Simulation summary

DFT (LDA) gives ScInCrF6 (C2) a largest atomic spin magnetic moment of 3.955 μB.
DFT-r2SCAN predicts that Au incorporated on the Sc sublattice in CrB-type ScSi (Cmcm) (1 in every 14 substituted) has an a of 3.990 Å, a cell length b of 9.901 Å, a c-axis length of 3.648 Å, a doped-site bond distance d_avg, averaged over the 7 nearest neighbours of 2.893 Å and a per-atom volume change ΔV/V0 of -0.382 %.
PET-MAD-S 1.6 (machine-learned potential) predicts that Ra2Sr4NiPdO10 (C2/m) has a B0 of 94 GPa.
AM05 gives the (10-10) surface of Ta2Ni3Zn (P6_3/mmc) (12.6-Å-thick slab) a N(E) within ~0.2 eV of EF of 1.097 states/eV per atom.